Calculated properties

Q: What does HSE06 give for interstitial H in α-Al2O3 (R-3c) (net charge +1 e)?
A: The distance between H and its nearest O neighbour is 1.00 Å, the H–O stretching force constant for the nearest O atom is 35.1 eV/Å², the 2nd shortest H-O interatomic distance around H is 1.71 Å, the bond-stretching force constant between hydrogen and its 2nd closest oxygen atom is -2.0 eV/Å², the distance between H and its nearest Al neighbour is 2.03 Å and the H–Al stretching force constant for the nearest Al atom is 3.8 eV/Å².

Q: What does r²SCAN give for interstitial H in α-Ga2O3 (R-3c) (charge +1)?
A: The distance between H and its nearest O neighbour is 0.99 Å, the H–O stretching force constant for the nearest O atom is 35.9 eV/Å², the 2nd shortest H-O interatomic distance around H is 1.76 Å, the bond-stretching force constant between hydrogen and its 2nd closest oxygen atom is -1.8 eV/Å², the distance between H and its nearest Ga neighbour is 2.11 Å and the H–Ga stretching force constant for the nearest Ga atom is 3.3 eV/Å².